Q: What does r2SCAN on r2SCAN+rVV10 geometries give for a free-standing (011) film of 6 cation layers cut from polar orthorhombic (Pca21) ZrO2 (polar axis c, with 3 H2O taken up on each face and 1 × (H⁺ taken off on the positive face and H⁺ added on the negative face) per 38 Å² cell) (remark: not checked against measurements; the bare film is only metastable)?
A: The change in total energy per cell when the adsorbate-free film takes up H2O (negative if stabilizing) is -9.120 eV.

Q: What does HSE06 on r2SCAN+rVV10 geometries give for a free-standing (101) film of 8 cation layers cut from polar orthorhombic (Pca21) Hf0.5Zr0.5O2 (polar axis c, Hf and Zr in alternate planes, with 1 × (F⁻ added on the positive face and O replaced by F on the negative face) per 37 Å² cell) (remark: not checked against measurements; the bare film is only metastable)?
A: The per-pair energy of placing charges on the bare film's surfaces by reaction with HF and elimination of H2O (negative means energetically favourable) is -3.822 eV and the ionisation energy change ΔIE from the bare film (bulk band-edge reference, two-face average) is 0.64 eV.

Task: estimate the r2SCAN on r2SCAN+rVV10 geometries result for a free-standing (011) film of 8 cation layers cut from polar orthorhombic (Pca21) HfO2 (polar axis c, at +1.5% biaxial strain, with 1 × (OH⁻ added on the positive face and H⁺ added on the negative face) per 38 Å² cell) (remark: not checked against measurements; the bare film is only metastable).
Answer: energy of reaction of the pristine film with H2O, per charge pair formed on its faces (negative if exothermic) -2.703 eV